Calculated properties

| Crystal | Symmetry | Method | Remark | Result |
|---|---|---|---|---|
| GeW2O6 | C2/c | r2SCAN+U | - | largest atomic moment 0.39 μB; magnetisation 0.00 T; lead of parallel spins over the best other order -3 meV per magnetic atom |
| Cu₃Ti₂ | I4/mmm, no. 139 | DFT (r2SCAN) | the magnetic order is undecided | largest atomic moment 0.48 μB; magnetisation 0.00 T; size of the spin polarisation at Fermi level 0.00 %; lead of parallel spins over the best other order -3 meV per magnetic atom |